First-principles data

Compound	System	Theory	Remark	Result
a-SiOC (9 at.% C, H-free, Si₄₂C₁₀O₆₄ supercell)	one N2 molecule, at one cell's bottleneck, in a ring of 7 Si and 7 O atoms, centred 2.31 Å from the nearest atom of the undisturbed glass, closest contact N to O 2.52 Å	rev-vdW-DF2 on r2SCAN+rVV10 geometries	not checked against measurements; the glass is a bond-switching model; for the intact gas, which may also react with the glass	Ea for permeation (highest transition state on the easiest route through the glass vs. the free gas) 0.90 eV; percolation barrier for diffusion through the glass, measured from the deepest site 1.19 eV
Si₃₂P₄O₇₄ supercell representing PSG with Si/P = 8	one CO molecule, at one cell's bottleneck, in a ring of 9 Si, 1 P and 10 O atoms, centred 2.13 Å from the nearest atom of the undisturbed glass, closest contact C to O 2.47 Å	rev-vdW-DF2 on r2SCAN+rVV10 geometries	not checked against measurements; the glass is a bond-switching model	Ea for permeation (highest transition state on the easiest route through the glass vs. the free gas) 0.90 eV; percolation barrier for diffusion through the glass, measured from the deepest site 1.08 eV
SiO₂ in the amorphous state	one N2 molecule	PBE0-D3(BJ) on r2SCAN+rVV10 geometries	not checked against measurements; a learned potential made the glass	median permeation barrier over 5 cells (highest point on the lowest-barrier path through the glass, relative to the free gas) 0.89 eV; median diffusion activation energy ED (5 cells, maximum along the most favourable pathway through the glass, measured from the most stable site) 1.16 eV
borophosphosilicate glass (Si₂₈B₆P₄O₇₅, B:P:Si = 3:2:14)	one triplet O2 molecule, at one cell's bottleneck, in a ring of 4 Si, 1 B, 2 P and 7 O atoms, centred 1.82 Å from the nearest atom of the undisturbed glass, closest contact O to O 2.43 Å	rev-vdW-DF2 on r2SCAN+rVV10 geometries	not checked against measurements; the glass is a bond-switching model; the search can miss sites where the gas takes an electron or reacts	Ea for permeation (highest transition state on the easiest route through the glass vs. the free gas) 1.16 eV; percolation barrier for diffusion through the glass, measured from the deepest site 1.42 eV
porous organosilicate glass (SiCOH) with two methyl groups to three Si (modelled as Si27C18O45H54)	one H2O molecule, at one cell's bottleneck, centred 1.65 Å from the nearest atom of the undisturbed glass, closest contact H to H 2.36 Å	r2SCAN on r2SCAN+rVV10 geometries	the same calculation in r2SCAN+rVV10 missed its lab check on average over such films; the glass is a bond-switching model; a lower path may be missing	Ea for permeation (highest transition state on the easiest route through the glass vs. the free gas) -0.13 eV; percolation barrier for diffusion through the glass, measured from the deepest site 0.18 eV
amorphous SiO2 with one OH group to six Si (modelled as Si36O75H6)	one HF molecule, at one cell's bottleneck, in a ring of 9 Si and 9 O atoms, centred 2.63 Å from the nearest atom of the undisturbed glass, closest contact H to O 1.72 Å	r2SCAN on r2SCAN+rVV10 geometries	not checked against measurements; the glass is a bond-switching model; a lower path may be missing	Ea for permeation (highest transition state on the easiest route through the glass vs. the free gas) -0.17 eV; percolation barrier for diffusion through the glass, measured from the deepest site 0.42 eV
hydrogenated a-SiC containing 42 atom % H (Si₄₀C₄₄H₆₀ supercell)	one H2 molecule, at one cell's bottleneck, centred 1.23 Å from the nearest atom of the undisturbed glass, closest contact H to H 1.76 Å	rev-vdW-DF2 on r2SCAN+rVV10 geometries	not checked against measurements; the glass is a bond-switching model	Ea for permeation (highest transition state on the easiest route through the glass vs. the free gas) 0.39 eV; percolation barrier for diffusion through the glass, measured from the deepest site 0.51 eV
bridged organosilica glass (SiCOH) with 25% CH₂ and 75% O bridges (simulated as Si₃₂C₁₆O₄₈H₃₂)	one Xe atom, at one cell's bottleneck, in a ring of 11 Si, 3 C and 8 O atoms, centred 1.23 Å from the nearest atom of the undisturbed glass, closest contact Xe to H 2.44 Å	r2SCAN on r2SCAN+rVV10 geometries	not checked against measurements; the glass is a bond-switching model	Ea for permeation (highest transition state on the easiest route through the glass vs. the free gas) 2.76 eV; percolation barrier for diffusion through the glass, measured from the deepest site 2.89 eV